Computed values

| Crystal | Space group | Case | Method | Remark | Substitutional energy [eV] |
|---|---|---|---|---|---|
| Cs2TiCl6 | Fm-3m | S substituting for Cl, 1 in 24 | DFT (LDA) | - | 3.0 |
| rock-salt VC | Fm3̄m | substitutional Ti on the vanadium site (Ti_V), site fraction 1/16 | SCAN | doubtful: it includes the strain energy of another functional's geometry | -0.9 |
| ZrHfSrBaO₆ | P4/mmm | substitutional In on the Zr site (In_Zr), site fraction 1/4 | MACE-MPA-0+D3(BJ) (machine-learned potential) | - | 6.3 |
| Nb₃B₂ | P4/mbm | substitutional O on the B site (O_B), site fraction 1/12 | MACE-MPA-0 (machine-learned potential) | - | 0.2 |